Simulation summary

At the r²SCAN level, Tb2Pt3Cr3Te6 (#164) (remark: 4f moments left out; the magnetic order is undecided) shows a net magnetic moment μ of 0.3 μ_B/atom. According to r²SCAN, V4CrRh (#129) has a net magnetic moment μ of 0.1 μ_B/atom. At the r²SCAN level, RuB3 (#59) shows a net magnetic moment μ of 0.0 μ_B/atom. At the r²SCAN level, Au2ScRuO6 (#74) (remark: the magnetic order is undecided) shows a net magnetic moment μ of 0.0 μ_B/atom. At the r2SCAN+rVV10 level, InIrTe (#156) shows a net magnetic moment μ of 0.0 μ_B/atom. At the r2SCAN+U level, Co2Au2O5 (#2) shows a net magnetic moment μ of 0.0 μ_B/atom. According to r²SCAN, InTa2N2 (#14) has a net magnetic moment μ of 0.0 μ_B/atom. At the r²SCAN level, ZrNb3Fe6Ga2 (#156) shows a net magnetic moment μ of 0.0 μ_B/atom.